(20-21)[1-210] symmetric tilt boundary in hexagonal close-packed Ru, pulled along its normal at 0 K with the lateral lattice held, 44-site bicrystal 2.7 Å across at its narrowest with boundaries 13 Å apart, 450 eV cutoff, strain counted from the clean bicrystal's length
functional: DFT-r2SCAN
interatomic distance of the Ru-Ru pair the load elongates most, at the ideal strength point: 3.60 angstrom
radius of the largest void, to the nearest nucleus, at the highest stress: 2.1 angstrom
maximum relative lateral slip of neighbor atoms at the stress maximum: 0.2 angstrom